Simulation summary

tetragonal Al2S2Se (#109) | HSE | calculated direct band gap 3.904 eV